Task: estimate the DFT-PBEsol result for BaAu2Al2 [P4/nmm] (remark: doubtful).
Answer: optical constant n at 589 nm 1.899

Task: estimate the DFT (LDA) result for monoclinic LiSePS [Pm, #6].
Answer: optical constant n at 589 nm 2.255, optical constant n at 193 nm 2.399 and imaginary refractive index (193 nm) 2.103